At the HSE06+D3 level, ZrSn2S2Se4 (Cm) shows a minimum distance from S to its nearest neighbors of 2.539 Å and a distance from S to its farthest first-shell neighbor of 2.667 Å.
According to r²SCAN, monoclinic AgCu$_2$S$_2$O$_{10}$ (No. 12) has a minimum distance from S to its nearest neighbors of 1.455 Å and a distance from S to its farthest first-shell neighbor of 1.496 Å.